Simulation summary

ordered CdSe₀.₅Te₀.₅ [P3m1, trigonal] | PBE+D3 (remark: without LO-TO splitting) | maximum zone-center phonon frequency (no LO-TO splitting): 176 cm⁻¹
GaB₂N₃ [Imm2, orthorhombic], +0.8% biaxial strain in the (001) plane | GGA-PBEsol (remark: without LO-TO splitting) | maximum zone-center phonon frequency (no LO-TO splitting): 942 cm⁻¹
AlTaO4 [Cmmm], +1.8% shear strain between [100] and [001] | WC (remark: without LO-TO splitting) | maximum zone-center phonon frequency (no LO-TO splitting): 846 cm⁻¹
Au₂SnTe₃ [Imm2, orthorhombic] | PET-MAD-S 1.6 (machine-learned potential) (remark: without LO-TO splitting) | maximum zone-center phonon frequency (no LO-TO splitting): 171 cm⁻¹
ordered AlP₀.₅As₀.₅ [R3m, rhombohedral] | PET-OMat-S+D3(BJ) (machine-learned potential) (remark: without LO-TO splitting) | maximum zone-center phonon frequency (no LO-TO splitting): 425 cm⁻¹
CdZn₃S₂Se₂ [P3m1, trigonal] | SevenNet-l3i5 (machine-learned potential) (remark: without LO-TO splitting) | maximum zone-center phonon frequency (no LO-TO splitting): 297 cm⁻¹
Ni₃Ag₃Sn₂ [Pm, monoclinic] | MACE-MPA-0 (machine-learned potential) (remark: without LO-TO splitting) | maximum zone-center phonon frequency (no LO-TO splitting): 206 cm⁻¹
PbGe7 [Amm2] | rev-vdW-DF2 (remark: without LO-TO splitting) | maximum zone-center phonon frequency (no LO-TO splitting): 258 cm⁻¹
zinc-blende Sn₀.₅Ge₀.₅ | CHGNet 0.3.0 (machine-learned potential) (remark: without LO-TO splitting) | maximum zone-center phonon frequency (no LO-TO splitting): 143 cm⁻¹
CsCl-type LaHg [Pm-3m] | r²SCAN (remark: without LO-TO splitting) | maximum zone-center phonon frequency (no LO-TO splitting): 74 cm⁻¹
TiTaC₂ [Pmmn, orthorhombic], +2.4% uniaxial strain along [100] | r²SCAN (remark: without LO-TO splitting) | maximum zone-center phonon frequency (no LO-TO splitting): 657 cm⁻¹
Fe2CoPd [P4/mmm], -1.5% biaxial strain in the (001) plane | EAM (force field) (remark: without LO-TO splitting) | maximum zone-center phonon frequency (no LO-TO splitting): 288 cm⁻¹
SbSe₂F [P4₂/mmc, tetragonal] | SevenNet-0 (machine-learned potential) (remark: without LO-TO splitting) | maximum zone-center phonon frequency (no LO-TO splitting): 165 cm⁻¹
MgCdZn₄O₆ [Cm, monoclinic] | MACE-MPA-0 (machine-learned potential) (remark: without LO-TO splitting) | maximum zone-center phonon frequency (no LO-TO splitting): 546 cm⁻¹
β′-AgZn [Pm-3m] | r²SCAN (remark: without LO-TO splitting) | maximum zone-center phonon frequency (no LO-TO splitting): 156 cm⁻¹
CsCuBr3 [P63/mmc] | PET-OMat-S (machine-learned potential) (remark: without LO-TO splitting) | maximum zone-center phonon frequency (no LO-TO splitting): 162 cm⁻¹
ThHg₂ [P6₃/mmc, hexagonal], -1.2% biaxial strain in the (10-10) plane | MACE-MPA-0 (machine-learned potential) (remark: without LO-TO splitting) | maximum zone-center phonon frequency (no LO-TO splitting): 129 cm⁻¹
RbYS₂ [R3̄m, rhombohedral], +2% biaxial strain in the (11-20) plane | PET-OMAD-S (machine-learned potential) (remark: without LO-TO splitting) | maximum zone-center phonon frequency (no LO-TO splitting): 260 cm⁻¹
W₂MoSi₆ [C222, orthorhombic] | r²SCAN (remark: without LO-TO splitting) | maximum zone-center phonon frequency (no LO-TO splitting): 424 cm⁻¹
ilmenite NaSbO3 [R-3], -1% biaxial strain in the (0001) plane | GGA-PBEsol (remark: without LO-TO splitting) | maximum zone-center phonon frequency (no LO-TO splitting): 655 cm⁻¹
La₅Sb₃ [P6₃/mcm, hexagonal], on the lattice of La5Pb3 | GGA-PBE (remark: without LO-TO splitting) | maximum zone-center phonon frequency (no LO-TO splitting): 131 cm⁻¹
SrSn2As2 [R-3m], +1.6% biaxial strain in the (0001) plane | GGA-PBEsol (remark: without LO-TO splitting) | maximum zone-center phonon frequency (no LO-TO splitting): 180 cm⁻¹
Li₂SeO₄ [Cmcm, orthorhombic] | GGA-PBEsol (remark: without LO-TO splitting) | maximum zone-center phonon frequency (no LO-TO splitting): 878 cm⁻¹
Hg₈Te₃Se₂S₃ [P4mm, tetragonal] | SevenNet-0 (machine-learned potential) (remark: without LO-TO splitting) | maximum zone-center phonon frequency (no LO-TO splitting): 263 cm⁻¹